First-principles data

DFT-PBE gives HgAgNaO₂ (space group #107) (at 7.5 GPa) a density of states within about 0.2 eV of the Fermi level of 0.122 states/eV per atom.
DFT (r2SCAN) gives ordered LaSe₀.₇₅S₀.₂₅ (space group #221) a shear modulus (Hill average) of 36.47 GPa, a Young's modulus (Hill average) of 94.25 GPa, an elastic constant C11 of 185.8 GPa, an elastic constant C12 of 20.49 GPa and an elastic constant C44 of 19.55 GPa.
DFT (LDA) gives Mg₂AsI (space group #156) a hole mass (harmonic mean over directions) of 0.285 m_e.
GFN1-xTB (tight binding) predicts that ordered Ge₀.₆₂₅Si₀.₃₇₅ (space group #8) (+3% biaxial strain in the (001) plane, other dimensions held) has an energy relative to the unstrained cell of 20.29 meV/atom and a mean in-plane stress, positive in tension of 4.194 GPa.
DFT-PBEsol gives antiperovskite SnCo₃C a density of states within about 0.2 eV of the Fermi level of 0.806 states/eV per atom, a spin polarisation near the Fermi level of -15.69 % and a largest spin moment on one atom of 0.550 μB.
PET-OMAD-S (machine-learned potential) predicts that ZrGa2-type Al₂Ti (+2% uniaxial strain along [010]) (remark: without LO-TO splitting) has a highest zone-center phonon frequency of 343 cm-1.
CHGNet 0.3.0+D3(BJ) (machine-learned potential) gives PbSiC₂ (space group #160) (-1% biaxial strain in the (0001) plane) a volume of 13.6 Å³/atom.
MACE-MPA-0+D3(BJ) (machine-learned potential) gives Sc₄Y₃N₇ (space group #160) a volume of 12.6 Å³/atom.
GFN1-xTB (tight binding) predicts that Ge11Si (space group P3m1) has a lowest optical phonon at the zone centre (negative if imaginary) of 34.32 cm⁻¹.
DFT-PBEsol gives MoNbO₅ (space group #38) a net magnetic moment of 0.08 μB/atom.
optB88-vdW predicts that WSe3 (space group P4/ncc) (-0.5% biaxial strain in the (001) plane) has a hole mass (harmonic mean over directions) of 3.913 m_e, an energy relative to the unstrained cell of 0.614 meV/atom and a mean in-plane stress, positive in tension of -0.669 GPa.
DFT-PBE gives YSc2InN4 (space group I-4m2) (-1% uniaxial strain along [001]) a calculated smallest direct gap of 0.742 eV.